crystal  symmetry  theory  remark  electron effective mass m* [m₀]
CsRb₃TeSe  #24  r2SCAN+D3(BJ)-ATM  -  0.33
Ga6N5As  P31m  HSE06  -  0.17
Mo₂TeSe₃  #12  HSE06+D3(BJ)  doubtful  0.48
K₄InI₄Br  #8  PBEsol  doubtful  0.40
Ca₄Bi₆O₁₃  #38  PBEsol  doubtful  0.41
Sn₃GeS₄  #6  LDA  -  0.23
CaMg2S3  P-3m1  TASK  -  0.50
GaAl₅N₆  #157  MVS  -  0.30
Cd₃Zn₃Te₅Se  #8  LDA  -  0.37
Na2SrBiF  P4/mmm  r2SCAN  -  0.12
CaSn2Se3  P-3m1  r2SCAN+SOC  -  0.17
PdAs₂  #15  r2SCAN  -  0.14